Computed values

formula & case & method & remark & result \\
\hline
dried amorphous SiO2, with strained, exposed Si and 1.4 free OH per nm² & C atom (in C7H5CoO2; bonded to O and Co, and to O of the surface) of reacted CoCp(CO)2 (inserted into a surface Si-O bond), coverage 0.69 per nm² & HSE06 ΔSCF on r2SCAN+rVV10 geometries & its lab check passed, but had no case like this; one small patch, and a learned potential made the glass; the surface is metastable, as it has a lower form; other products may be lower & C 1s XPS binding energy referred to the vacuum level of the surface before adsorption and calibrated to a single measured peak 293.80 eV \\
Ru(0001) slab with an ordered (2×2) overlayer of O adatoms in threefold hcp positions (¼ monolayer) & C atom (bonded to H, 2 C and Ru; one of 9 alike) of intact adsorbed RuCp2, adsorbate coverage of 0.99 per nm² & PBEsol ΔSCF on r2SCAN+rVV10 geometries & its lab check passed, but had no case like this; the hole is probably overscreened in this small cell; a charge-transfer final state, so the main line may lie higher & C 1s core-level binding energy (CLBE, Fermi-level reference, aligned to one measured peak) 284.89 eV \\